First-principles data

B2GP-PLYP-D3(BJ)//ωB97X-D3(BJ) run on gas-phase dissociation SiH(vinyl) → SiH + C2H3 (remark: not checked against measurements) finished: ΔE_diss(0 K) = 3.59 eV
PBE0-D3(BJ)//ωB97X-D3(BJ) run on fragmentation of BO into boron and oxygen atoms in the vapor phase (remark: not checked against measurements) finished: ΔE_diss(0 K) = 8.33 eV